DFT results

| Crystal | Space group | System | Theory | Remark | γ_surf [J m⁻²] |
|---|---|---|---|---|---|
| Mg2InPN4 | I-42m | (110) surface | r2SCAN+rVV10 | - | 2.33 |
| Ba3BO3P | P63/mmc, No. 194 | (10-12) surface | r²SCAN | - | 0.67 |
| VO2 | P4/nmm | (001) surface | r²SCAN | - | 0.29 |
| AgScC2O6 | P63/m, No. 176 | (0001) surface | r²SCAN | - | 0.33 |
| Mo8BeCa7Sr4Ba12O48 | Cm, No. 8 | (1 1 0) surface | r²SCAN | - | 0.93 |
| VCr2O5 | Cmcm, No. 63 | (0 1 1) surface | r²SCAN | - | 1.20 |
| ordered Ge0.25Si0.75C | P63mc, No. 186 | (21-30) surface | r2SCAN+rVV10 | - | 2.87 |
| Cd3Cs2S4 | Ccce, No. 68 | (1 3 1) surface | r2SCAN+rVV10 | - | 0.47 |
| Au2Ag3Sr | P4/nmm, No. 129 | (0 0 1) surface | r2SCAN+rVV10 | - | 0.50 |
| IrRhGe2 | Pmn21, No. 31 | (0 1 1) surface | r²SCAN | - | 1.66 |
| VP2O7 | P-1, No. 2 | (1 1 0) surface | r²SCAN | - | 0.76 |
| Pt3W | I4/mmm, No. 139 | (1 1 4) surface | r²SCAN | - | 2.34 |
| Sn4Bi2SiO13 | C2/c, No. 15 | (4 0 -1) surface | r2SCAN+rVV10 | - | 1.19 |
| PtTe4 | P2/m, No. 10 | (1 0 -2) surface | r2SCAN+rVV10 | - | 0.37 |
| CuMgZnTe3 | P-1 | (013) surface | r2SCAN+rVV10 | - | 0.32 |
| Hg10CuGdSe4S8 | P1, No. 1 | (1 1 0) surface | r²SCAN | - | 0.29 |
| NaLi4Mg4Zn5BeAl5Te20 | I-4 | (100) surface | r²SCAN | - | 0.53 |
| RuCoP2 | Pmn21, No. 31 | (0 0 1) surface, spin-paired calculation | r²SCAN | - | 1.63 |
| SnCl4 | P21/c | (101) surface | r2SCAN+rVV10 | - | 0.11 |
| GaBe2Si2N5 | P21, No. 4 | (1 0 2) surface | r²SCAN | - | 2.32 |
| CuSiP2 | I-42d, No. 122 | (1 1 0) surface | r²SCAN | - | 0.88 |
| CaMgHf2O6 | P42/nmc | (110) surface | r²SCAN | - | 1.57 |
| Al3Y8AsO19 | P21, No. 4 | (0 1 2) surface | r²SCAN | may be polar | 1.48 |
| TaThN3 | Pnma, No. 62 | (1 1 0) surface | r²SCAN | - | 1.74 |
| Ta3TiSi2 | Cmmm, No. 65 | (1 0 0) surface | PBEsol | - | 2.85 |
| ordered MgTe0.5S0.5 | Pnma, No. 62 | (2 1 0) surface | r²SCAN | - | 0.39 |
| Si3O6S | P1, No. 1 | (1 0 0) surface | r²SCAN | - | 1.52 |
| Pr2LiSbO6 | P21/c, No. 14 | (0 1 1) surface, alternative termination | r²SCAN | perhaps lowered by a distortion | 1.31 |
| Ag2Rb3H4I4F5 | P-42m, No. 111 | (0 0 1) surface | r²SCAN | may be polar | 0.82 |
| SnGe8 | P-3, No. 147 | (10-10) surface | r2SCAN+rVV10 | - | 1.23 |
| Zr4ON | I41md | (100) surface | r²SCAN | - | 2.12 |
| Al3FeNbSc | R-3m, No. 166 | (10-11) surface | r²SCAN | - | 1.82 |